formula  space group  system  theory  maximum host-atom displacement Δr_max [Å]
Ge3Si2C3  No. 156  neutral O(i), 32-site supercell  DFT-PBE  1.062
BaSrRu2O6  No. 38  neutral Ru(i), 30-site supercell  DFT-PBEsol  0.462
CuAlNBr  I212121  neutral Li interstitial, under +1.6% of biaxial strain in the (001) plane (on the ordered crystal's own axes), 32-atom cell  DFT-PBEsol  0.197
ScZn12  C2/m  neutral H interstitial, 26-atom cell  DFT-PBEsol  0.280
Si2CGe  No. 25  neutral V(Si) (next to 2 C), 32-site supercell  DFT-PBEsol  0.650
tetragonal tungsten silicide  -  neutral O(i), biaxially strained by -2.4% in the (001) plane, cell of 27 atoms  DFT-PBE  0.238
ordered AlAs0.5P0.5  No. 156  neutral Al(i), 48-site supercell  DFT (LDA)  0.263
ordered LiCl0.75Br0.25  No. 12  neutral Br(i), 32-atom supercell under +3% (001) biaxial strain ({311} of the parent cubic lattice)  DFT-PBEsol  1.383